Calculated properties

Calculations on a neutral B vacancy defect in orthorhombic GaBP2 [Pmc21] (32-atom cell, from the pure elements) with HSE06 (remark: doubtful: it includes the strain energy of another functional's geometry) yield a defect formation enthalpy ΔH_f of 3.52 eV.
Calculations on a neutral Te-on-Ti antisite in rhombohedral Hf2TiTe6 [R-3] (36-atom cell, from the pure elements) with rVV10 yield a defect formation enthalpy ΔH_f of 2.73 eV.
Calculations on the neutral Zn self-interstitial in monoclinic La6PtZn5 [C2/m] (36-atom cell, from the pure elements) with AM05 (remark: doubtful: it includes the strain energy of another functional's geometry) yield a defect formation enthalpy ΔH_f of 0.23 eV.
Calculations on a neutral Sn-on-Cu antisite (site 1 of 2) in orthorhombic AgCu4AuSn2 [Amm2] (32-atom cell, from the pure elements) with HSE06 (remark: doubtful: it includes the strain energy of another functional's geometry) yield a defect formation enthalpy ΔH_f of 1.54 eV.
Calculations on a neutral S vacancy defect (site 2 of 5) in monoclinic TaW3S5Se3 [Pm] (24-atom cell, from the pure elements) with LDA (remark: doubtful: it includes the strain energy of another functional's geometry) yield a defect formation enthalpy ΔH_f of 4.37 eV.
Calculations on a neutral Pd-on-La antisite in trigonal La2Pd6B [P-3m1] (27-atom cell, from the pure elements) with vdW-DF-cx (remark: doubtful: it includes the strain energy of another functional's geometry) yield a defect formation enthalpy ΔH_f of 3.08 eV.
Calculations on a neutral Se vacancy defect (site 2 of 8) in monoclinic MgZnSe2 [Cm] (32-atom cell, from the pure elements) with PET-OMat-S (machine-learned potential) yield a defect formation enthalpy ΔH_f of 3.60 eV.
With optB86b-vdW, we obtain for a neutral Hf vacancy defect in rhombohedral Be17Hf2 [R-3m] (38-atom cell, Be-rich) (remark: doubtful: it includes the strain energy of another functional's geometry) a defect formation enthalpy ΔH_f of 2.41 eV.